Calculated properties

[r2SCAN+rVV10] Tl3Cu3Ta2S8 [C2]: electrons per atom (filled shells, S 3p) = 4.6, band centre from the valence band top (filled shells, S 3p) = -2.94 eV